C10H14AuF3N5O2P (#2)
functional: r2SCAN+rVV10
nearest neighbours (N–H): 1.01 Å
nearest neighbours (C–H): 1.09 Å
nearest neighbours (C–O): 1.24 Å
nearest neighbours (C–N): 1.33 Å
nearest neighbours (C–F): 1.34 Å
nearest neighbours (C–P): 1.81 Å

Sc4W2Sn3C3 (C2/c)
functional: r2SCAN
nearest neighbours (W–C): 2.09 Å
nearest neighbours (Sc–C): 2.28 Å
nearest neighbours (Sc–Sn): 2.99 Å

PSc6Se5 (#12)
functional: r2SCAN
nearest neighbours (Sc–P): 2.52 Å
nearest neighbours (Sc–Se): 2.72 Å

Nb12Zn3Sn (Pmmm)
functional: r2SCAN
nearest neighbours (Nb–Nb): 2.49 Å
nearest neighbours (Nb–Zn): 2.85 Å
nearest neighbours (Nb–Sn): 2.93 Å

La2CuAs3O (Pnma)
functional: r2SCAN
nearest neighbours (La–O): 2.37 Å
nearest neighbours (Cu–As): 2.49 Å
nearest neighbours (As–As): 2.57 Å
nearest neighbours (La–As): 3.10 Å

P4S3 (Pnma)
functional: r2SCAN+rVV10
nearest neighbours (P–S): 2.10 Å

AgAs4Ni3Sr2 (#115)
functional: r2SCAN
nearest neighbours (Ni–As): 2.40 Å
nearest neighbours (Ag–As): 2.60 Å
nearest neighbours (Sr–As): 3.23 Å

Br4F2K2Nb (#12)
functional: r2SCAN+rVV10
nearest neighbours (Nb–F): 1.90 Å
nearest neighbours (Nb–Br): 2.61 Å
nearest neighbours (K–F): 3.15 Å

CHfSnZr (#187)
functional: r2SCAN
nearest neighbours (Hf–C): 2.27 Å
nearest neighbours (Zr–C): 2.33 Å
nearest neighbours (Hf–Sn): 3.07 Å
nearest neighbours (Zr–Sn): 3.10 Å

AlCd2F8K (#10)
functional: r2SCAN
nearest neighbours (Al–F): 1.80 Å
nearest neighbours (Cd–F): 2.20 Å
nearest neighbours (K–F): 2.41 Å

Mg4PdPt3 (#166)
functional: r2SCAN
nearest neighbours (Mg–Pd): 2.72 Å
nearest neighbours (Mg–Pt): 2.72 Å

Co2Rh4Ir3 (C2/m)
functional: r2SCAN
nearest neighbours (Co–Rh): 2.60 Å
nearest neighbours (Co–Ir): 2.62 Å
nearest neighbours (Rh–Ir): 2.64 Å

KIn(C2O4)2·4H2O (I41/a)
functional: r2SCAN+rVV10
nearest neighbours (H–O): 0.97 Å
nearest neighbours (C–O): 1.24 Å
nearest neighbours (In–O): 2.22 Å
nearest neighbours (K–O): 2.72 Å

F6RbRhSr (#74)
functional: r2SCAN
nearest neighbours (Rh–F): 1.97 Å
nearest neighbours (Sr–F): 2.37 Å
nearest neighbours (Rb–F): 2.90 Å

Mn2Se6Tl3V (#12)
functional: r2SCAN
nearest neighbours (V–Se): 2.60 Å
nearest neighbours (Mn–Se): 2.62 Å
nearest neighbours (Tl–Se): 3.20 Å

Na2PuTe4Zr (#10)
functional: r2SCAN+rVV10
nearest neighbours (Zr–Te): 2.97 Å
nearest neighbours (Pu–Te): 3.11 Å
nearest neighbours (Na–Te): 3.12 Å

CaCuGe2O6 (#15)
functional: r2SCAN
nearest neighbours (Ge–O): 1.72 Å
nearest neighbours (Cu–O): 1.94 Å
nearest neighbours (Ca–O): 2.34 Å

Ca2CuF8Pb (#2)
functional: r2SCAN+U
nearest neighbours (Cu–F): 1.89 Å
nearest neighbours (Ca–F): 2.26 Å
nearest neighbours (Pb–F): 2.41 Å

Cl3NNd2 (#60)
functional: r2SCAN
nearest neighbours (Nd–N): 2.34 Å
nearest neighbours (Nd–Cl): 2.84 Å

CuGaGe (#216)
functional: r2SCAN
nearest neighbours (Cu–Ga): 2.51 Å
nearest neighbours (Cu–Ge): 2.51 Å

Ru2ScZr (#225)
functional: r2SCAN
nearest neighbours (Sc–Ru): 2.79 Å
nearest neighbours (Zr–Ru): 2.79 Å

CoMgRhTi (#216)
functional: r2SCAN
nearest neighbours (Mg–Co): 2.62 Å
nearest neighbours (Mg–Rh): 2.62 Å
nearest neighbours (Ti–Co): 2.62 Å

yttrium chromite (#167)
functional: r2SCAN+U
nearest neighbours (Cr–O): 1.96 Å
nearest neighbours (Y–O): 2.21 Å

Cs2LiNp2S6 (#12)
functional: r2SCAN+rVV10
nearest neighbours (Np–S): 2.64 Å
nearest neighbours (Li–S): 2.78 Å
nearest neighbours (Cs–S): 3.46 Å

ordered Cs0.6Li0.4Br (#44)
functional: r2SCAN+rVV10
nearest neighbours (Li–Br): 2.48 Å
nearest neighbours (Cs–Br): 3.63 Å

GeNi2Pt (#63)
functional: r2SCAN
nearest neighbours (Ni–Ge): 2.35 Å
nearest neighbours (Pt–Ge): 2.47 Å

Cu4ScTe4 (I-42m)
functional: r2SCAN
nearest neighbours (Cu–Te): 2.59 Å
nearest neighbours (Sc–Te): 2.74 Å

Rh3AgZn4 (P4/mmm)
functional: r2SCAN
nearest neighbours (Rh–Zn): 2.54 Å
nearest neighbours (Ag–Zn): 2.74 Å

AgCl3NaRb (#11)
functional: r2SCAN+rVV10
nearest neighbours (Ag–Cl): 2.54 Å
nearest neighbours (Na–Cl): 2.69 Å
nearest neighbours (Rb–Cl): 3.19 Å

Br3Cl2Li2Na3 (#139)
functional: r2SCAN+rVV10
nearest neighbours (Li–Cl): 2.34 Å
nearest neighbours (Na–Cl): 2.80 Å
nearest neighbours (Na–Br): 2.86 Å

Au5Ba2Sn3 (#72)
functional: r2SCAN
nearest neighbours (Au–Sn): 2.71 Å
nearest neighbours (Ba–Au): 3.46 Å

ytterbium(III) bromide (#12)
functional: r2SCAN+rVV10
nearest neighbours (Yb–Br): 2.76 Å